Computed values

With DFT-PBEsol, we obtain for Al diffusion along the Σ19 (331)[1-10] symmetric tilt grain boundary in fcc Cu (remark: the same calculation in r2SCAN missed its lab check) an Al–V pair migration energy along [1$\bar{1}$0] (Cu sites) of 0.64 eV, an Al–V pair migration energy along [11$\bar{6}$] (Cu sites) of 0.66 eV, an aluminum interstitial or interstitialcy migration barrier in the [1$\bar{1}$0] direction of 0.52 eV and an aluminum interstitial or interstitialcy migration barrier in the [11$\bar{6}$] direction of 0.68 eV.